Simulation summary

Al1 Cl1 O1 (space group Pmmn, No. 59), ultrathin sheet, 1-layer-thick film / PBE+D3(BJ) / average nearest-neighbor distance 2.015 Å / thickness d from the bottommost to the topmost atom 5.026 Å / lattice parameter a 3.150 Å / unit-cell parameter b 3.635 Å
Nb1 O4 Ti1 (space group Cmmm, No. 65), (010) surface plane, 10.2 Å thick layer / DFT (PBE) / average nearest-neighbor distance 1.948 Å / z_max − z_min of the slab's atomic positions 9.415 Å / minimum interatomic distance 1.834 Å
ordered Cd0.25Hg0.25Zn0.5S (space group Cm, No. 8), (010) surface plane, 7.9 Å thick layer / DFT (PBEsol) / average nearest-neighbor distance 2.328 Å / z_max − z_min of the slab's atomic positions 6.594 Å / minimum interatomic distance 2.244 Å
β-Ga2O3, (110) surface plane, 6.0 Å thick layer / DFT (PBE) (remark: doubtful: the cells may differ in a second way, such as a distortion that only some of them made, so their differences needn't come from the stated change) / average nearest-neighbor distance 1.856 Å / minimum interatomic distance 1.796 Å
In (space group R-3m), (0001) surface, 14.2 Å film / DFT (PBE) / average nearest-neighbor distance 3.353 Å / z_max − z_min of the slab's atomic positions 11.30 Å / minimum interatomic distance 3.353 Å
ordered Cd0.5Hg0.5Te (space group R3m, No. 160), (11-20) surface plane, 9.2 Å thick layer / DFT (PBEsol) / average nearest-neighbor distance 2.767 Å / z_max − z_min of the slab's atomic positions 7.446 Å / minimum interatomic distance 2.759 Å
SnGeSSe (space group Pmc21), sheet, 1 layer / rev-vdW-DF2 / average nearest-neighbor distance 2.556 Å / thickness d from the bottommost to the topmost atom 2.783 Å / lattice parameter a 3.938 Å / unit-cell parameter b 4.475 Å
ordered W0.5Mo0.5Te2 (space group Pmn2_1, No. 31), ultrathin sheet, 2-layer / PBE+D3(BJ) / average nearest-neighbor distance 2.740 Å / thickness d from the bottommost to the topmost atom 10.98 Å / mean spacing of neighbouring layers 6.826 Å